Within r2SCAN meta-GGA, the Σ93 (825)[11-2] symmetric tilt grain boundary in fcc Rh is found to have a minimum Rh-Rh internuclear distance of 2.37 Å.